With r2SCAN+rVV10, we obtain for Ag2HgSnTe2S2 (space group C2) an EFG V_zz (S) of 10.4 ×10²¹ V/m², a (V_xx − V_yy)/V_zz at the S site of 0.75, an unsigned quadrupole coupling constant (QCC) of S of 17.5 MHz and a highest nuclear quadrupole resonance frequency of sulfur of 9.54 MHz.
Calculations on CsDyBeSe3 (space group P21/m) with r2SCAN+rVV10 yield an EFG V_zz (Cs) of -8.00 ×10²¹ V/m², a (V_xx − V_yy)/V_zz at the Cs site of 0.57, an unsigned quadrupole coupling constant (QCC) of Cs of 0.663 MHz, a highest nuclear quadrupole resonance frequency of cesium of 0.137 MHz, an EFG V_zz (Be) of -0.28 ×10²¹ V/m² and a (V_xx − V_yy)/V_zz at the Be site of 0.21.
With r2SCAN+rVV10, we obtain for C17H12BrN3O6 (space group P-1) an EFG V_zz (Br) of 73.9 ×10²¹ V/m², a (V_xx − V_yy)/V_zz at the Br site of 0.14, an unsigned quadrupole coupling constant (QCC) of Br of 552 MHz and a highest nuclear quadrupole resonance frequency of bromine of 277 MHz.
With r2SCAN, we obtain for Ni2Zn3Ge (space group Fd-3m) an EFG V_zz (Ni) of -3.12 ×10²¹ V/m², a (V_xx − V_yy)/V_zz at the Ni site of 0.00, an unsigned quadrupole coupling constant (QCC) of Ni of 12.2 MHz, a highest nuclear quadrupole resonance frequency of nickel of 6.12 MHz, an EFG V_zz (Zn) of -5.96 ×10²¹ V/m² and a (V_xx − V_yy)/V_zz at the Zn site of 0.22.
With r2SCAN, we obtain for AgCuOsCl6 (space group P-31c) an EFG V_zz (Cl) of -14.2 ×10²¹ V/m², a (V_xx − V_yy)/V_zz at the Cl site of 0.98, an unsigned quadrupole coupling constant (QCC) of Cl of 28.1 MHz and a highest nuclear quadrupole resonance frequency of chlorine of 16.1 MHz.
With r2SCAN, we obtain for Mg2Be3(PO4)3(OH)·6H2O (space group P63) an EFG V_zz (Be) of 0.24 ×10²¹ V/m², a (V_xx − V_yy)/V_zz at the Be site of 0.17, an unsigned quadrupole coupling constant (QCC) of Be of 0.305 MHz, a highest nuclear quadrupole resonance frequency of beryllium of 0.153 MHz, an EFG V_zz (P) of -1.21 ×10²¹ V/m² and a (V_xx − V_yy)/V_zz at the P site of 0.71.
With r2SCAN, we obtain for LaCoAs2 (space group P4/nmm) an EFG V_zz (La) of -6.70 ×10²¹ V/m², a (V_xx − V_yy)/V_zz at the La site of 0.10, an unsigned quadrupole coupling constant (QCC) of La of 33.4 MHz, a highest nuclear quadrupole resonance frequency of lanthanum of 7.14 MHz, an EFG V_zz (Co) of 2.75 ×10²¹ V/m² and a (V_xx − V_yy)/V_zz at the Co site of 0.40.
With r2SCAN, we obtain for SrLaZn4 (space group Pmmm) an EFG V_zz (Sr) of 1.23 ×10²¹ V/m², a (V_xx − V_yy)/V_zz at the Sr site of 0.37, an unsigned quadrupole coupling constant (QCC) of Sr of 9.06 MHz, a highest nuclear quadrupole resonance frequency of strontium of 1.49 MHz, an EFG V_zz (La) of -8.89 ×10²¹ V/m² and a (V_xx − V_yy)/V_zz at the La site of 0.23.
With r2SCAN+U+rVV10, we obtain for CuAs2F8 (space group C2/m) an EFG V_zz (Cu) of 16.4 ×10²¹ V/m², a (V_xx − V_yy)/V_zz at the Cu site of 0.36, an unsigned quadrupole coupling constant (QCC) of Cu of 87.5 MHz, a highest nuclear quadrupole resonance frequency of copper of 44.7 MHz, an EFG V_zz (As) of -24.4 ×10²¹ V/m² and a (V_xx − V_yy)/V_zz at the As site of 0.38.
With r2SCAN+U+rVV10, we obtain for TlVSbI6 (space group P312) an EFG V_zz (Tl) of -2.29 ×10²¹ V/m², a (V_xx − V_yy)/V_zz at the Tl site of 0.01, an EFG V_zz (V) of 0.128 ×10²¹ V/m², a (V_xx − V_yy)/V_zz at the V site of 0.00, an unsigned quadrupole coupling constant (QCC) of V of 0.161 MHz and a highest nuclear quadrupole resonance frequency of vanadium of 0.035 MHz.
Calculations on NiRhSn2 (space group P-3m1) with r2SCAN yield an EFG V_zz (Ni) of -4.12 ×10²¹ V/m², a (V_xx − V_yy)/V_zz at the Ni site of 0.00, an unsigned quadrupole coupling constant (QCC) of Ni of 16.1 MHz, a highest nuclear quadrupole resonance frequency of nickel of 8.07 MHz, an EFG V_zz (Rh) of -9.08 ×10²¹ V/m² and a (V_xx − V_yy)/V_zz at the Rh site of 0.00.
With r2SCAN+U, we obtain for Pu4PI5 (space group C2/m) an EFG V_zz (P) of 0.48 ×10²¹ V/m² and a (V_xx − V_yy)/V_zz at the P site of 0.71.
Calculations on Fr2RuBr6 (space group Fm-3m) with r2SCAN+rVV10 yield an EFG V_zz (Fr) of -2.93 ×10²¹ V/m², a (V_xx − V_yy)/V_zz at the Fr site of 0.00, an EFG V_zz (Ru) of -20.1 ×10²¹ V/m², a (V_xx − V_yy)/V_zz at the Ru site of 0.00, an unsigned quadrupole coupling constant (QCC) of Ru of 223 MHz and a highest nuclear quadrupole resonance frequency of ruthenium of 66.9 MHz.
Calculations on ScTi2SnN (space group P4/mmm) with r2SCAN yield an EFG V_zz (Sc) of -5.28 ×10²¹ V/m², a (V_xx − V_yy)/V_zz at the Sc site of 0.03, an unsigned quadrupole coupling constant (QCC) of Sc of 28.1 MHz, a highest nuclear quadrupole resonance frequency of scandium of 6.02 MHz, an EFG V_zz (Ti) of -9.17 ×10²¹ V/m² and a (V_xx − V_yy)/V_zz at the Ti site of 0.08.
With r2SCAN+rVV10, we obtain for CsNiUSe3 (space group Cmcm) an EFG V_zz (Cs) of 7.00 ×10²¹ V/m², a (V_xx − V_yy)/V_zz at the Cs site of 0.68, an unsigned quadrupole coupling constant (QCC) of Cs of 0.581 MHz, a highest nuclear quadrupole resonance frequency of cesium of 0.118 MHz, an EFG V_zz (Ni) of -6.05 ×10²¹ V/m² and a (V_xx − V_yy)/V_zz at the Ni site of 0.70.
Calculations on Sr2AgGe2Si (space group Fmmm) with r2SCAN yield an EFG V_zz (Ag) of 13.2 ×10²¹ V/m², a (V_xx − V_yy)/V_zz at the Ag site of 0.23, an EFG V_zz (Ge) of 5.09 ×10²¹ V/m², a (V_xx − V_yy)/V_zz at the Ge site of 0.28, an unsigned quadrupole coupling constant (QCC) of Ge of 24.1 MHz and a highest nuclear quadrupole resonance frequency of germanium of 3.99 MHz.